Calculated properties

1. ZnS (110) [F-43m] on top of Lu2O3 (110) [Ia-3]: r2SCAN+rVV10 work of separation 1.53 J/m², closest atomic contact across the interface 1.94 Å, interfacial dipole energy 2.66 eV
2. RbBr (100) [Fm-3m] on top of K2PtCl4 (001) [P4/mmm]: r2SCAN+rVV10 work of separation 0.211 J/m², closest atomic contact across the interface 3.20 Å, interfacial dipole energy 0.712 eV
3. LuPO4 (100) [I41/amd] on top of KHoS2 (0001) [R-3m]: r2SCAN+rVV10 work of separation 0.203 J/m², closest atomic contact across the interface 2.88 Å, interfacial dipole energy 0.460 eV
4. ZnS (110) [F-43m] on top of Bi2O2Se (103) [I4/mmm]: r2SCAN+rVV10 work of separation 0.611 J/m², closest atomic contact across the interface 1.97 Å, interfacial dipole energy 0.744 eV
5. Nb3Pt (100) [Pm-3n] on top of AlN (11-20) [P63mc]: r2SCAN+rVV10 (remark: this method failed a lab check: work of separation) work of separation 3.12 J/m²
6. ZnSe (110) [F-43m] on top of Bi2MoO6 (120) [Pca21], fit 3: r2SCAN+rVV10 work of separation 0.525 J/m², closest atomic contact across the interface 1.96 Å, interfacial dipole energy 0.622 eV
7. Sc5Si3 (0001) [P63/mcm] on top of Ti2AlN (0001) [P63/mmc]: r2SCAN+rVV10 work of separation 3.83 J/m², closest atomic contact across the interface 2.59 Å, Φ(Sc5Si3) − Φ(Ti2AlN) -0.655 eV
8. ZrO2 (100) [P42/nmc] on top of Cr2O3 (01-12) [R-3c], fit 2: r2SCAN+rVV10 work of separation 2.14 J/m², closest atomic contact across the interface 1.94 Å, interfacial dipole energy -0.858 eV